{"compound": "Sc4Ga3AlN8", "space_group": "Cm", "method": "r2SCAN+rVV10", "remark": "doubtful: it includes the strain energy of another functional's geometry", "E_form [eV atom⁻¹]": -1.40}
{"compound": "WMo3C4", "space_group": "Imm2", "method": "r2SCAN", "DOS near EF (about ±0.4 eV) [states/eV per atom]": 0.186}